{"formula": "ordered Ge₀.₅Si₀.₅O₂", "sg": "Cmmm", "xc": "rigid-ion Morse (force field)", "remark": "without LO-TO splitting", "highest Γ-point phonon frequency [cm⁻¹]": 1003}
{"formula": "TlGaSSe", "sg": "P-6m2", "xc": "rVV10", "remark": "without LO-TO splitting", "highest Γ-point phonon frequency [cm⁻¹]": 274}